We ran r²SCAN on orthorhombic ZrCoGe in Pnma and found that its atomic volume is 15.3 Å³/atom.
When hexagonal TaMoCu₃Ni₃ in P6̄m2 (superlattice with 1/1 periodicity) is calculated with r²SCAN+rVV10, the electronic density of states near the Fermi level (within about 0.4 eV) is 1.008 states/eV per atom.